First-principles data

According to r2SCAN+rVV10, Sb single atom on defective free-standing 1H-WS2 monolayer with a four-atom vacancy (1 W + 3 neighbouring S) cut from the upper side (remark: not checked against measurements; leaving the opening costs more) has an E_b(top→bottom) through the sheet, referenced to the landing site of 1.43 eV and an E_b(bottom→top) through the sheet, referenced to the landing site of 1.29 eV.

At the rev-vdW-DF2 on r2SCAN+rVV10 geometries level, Ir adatom on free-standing 1H-phase MoS2 monolayer under 2% biaxial tension with a top-face and a bottom-face S vacancy placed as close as possible (remark: not checked against measurements; leaving the opening costs more) shows an energy barrier for passing through the monolayer from the landing site of 0.75 eV.

According to HSE06+rVV10 on r2SCAN+rVV10 geometries, lone Mo atom on a substrate-free pristine 1H-MoSe2 single layer (remark: not checked against measurements; a trap on the path costs more to leave; assumes that the spin changes freely) has an energy barrier for passing through the monolayer from the landing site of 0.87 eV.

According to r2SCAN+rVV10, one Pt atom on a free-standing GaSe monolayer missing one Se atom from its upper face (remark: not checked against measurements; the path crosses beside the opening; a trap on the path costs more to leave; from below, a trap on the path costs more to leave) has an E_b(top→bottom) through the sheet, referenced to the landing site of 3.29 eV and an E_b(bottom→top) through the sheet, referenced to the landing site of 0.36 eV.

According to r2SCAN+rVV10, one Pd atom on free-standing monolayer h-BN with a six-atom hole (one ring) (remark: not checked against measurements; the atom falls into the opening, which then holds it; leaving the opening costs more) has an energy barrier for passing through the monolayer from the landing site of 0.00 eV.

According to HSE06+rVV10 on r2SCAN+rVV10 geometries, one Zn atom on free-standing monolayer 1H-MoS2 with Nb in place of one Mo (remark: not checked against measurements) has an energy barrier for passing through the monolayer from the landing site of 4.98 eV.

At the rev-vdW-DF2 level, Pb single atom + V_S(top) + V_S(bottom), same column, in free-standing 1H-TaS2 monolayer (remark: not checked against measurements) shows an energy barrier for passing through the monolayer from the landing site of 2.79 eV.

According to r2SCAN+rVV10, lone Mo atom on a substrate-free pristine 1H-MoTe2 single layer (remark: not checked against measurements; a trap on the path costs more to leave; assumes that the spin changes freely) has an energy barrier for passing through the monolayer from the landing site of 1.07 eV.

At the HSE06+rVV10 on r2SCAN+rVV10 geometries level, a lone W atom on free-standing graphene with a V3 trivacancy (remark: not checked against measurements; may not be converged; leaving the opening costs more) shows an energy barrier for passing through the monolayer from the landing site of 0.24 eV.

According to rev-vdW-DF2 on r2SCAN+rVV10 geometries, one Cs atom on freestanding single-layer h-BN with an isolated B monovacancy (remark: not checked against measurements) has an energy barrier for passing through the monolayer from the landing site of 7.62 eV.

At the rev-vdW-DF2 on r2SCAN+rVV10 geometries level, Pb adatom on free-standing tetravacancy graphene (missing one C and its 3 nearest neighbours) (remark: not checked against measurements) shows an energy barrier for passing through the monolayer from the landing site of 2.56 eV.

At the RPBE on r2SCAN+rVV10 geometries level, free-standing monolayer 1H-MoS2 with a 21.8°, S-S-bonded 5-7 tilt boundary and one adsorbed Cu atom (remark: not checked against measurements; leaving the opening costs more) shows an energy barrier for passing through the monolayer from the landing site of 0.32 eV.